Calculated properties

Mn diffusion along the Σ27 (115)[1-10] symmetric tilt grain boundary in fcc Cu was studied in DFT (PBEsol) (remark: the same calculation in r2SCAN missed its lab check), where its segregation energy from its most stable site in bulk Cu (negative if bound) equals -0.19 eV.
diffusive transport of carbon along the Cu(111)/TiN(111) coincidence interface (TiN terminated by N) (4:3 surface unit cells, twist angle 30°, in-plane strain in TiN of -2.4% and -2.4%) was studied in DFT (PBEsol) (remark: the same calculation in r2SCAN missed its lab check; an idealized interface), where its segregation energy from its most stable site in bulk Cu (negative if bound) equals -0.15 eV.
S diffusion along the coincidence interface of Cu(111) with Ta-terminated trigonal Ta2N(0001) (13:9 surface unit cells, twist angle 13.9°, in-plane strain in Ta2N of -1.2% and -1.2%) was studied in DFT (PBEsol) (remark: the same calculation in r2SCAN missed its lab check; an idealized interface), where its segregation energy from its most stable site in bulk Cu (negative if bound) equals -0.95 eV.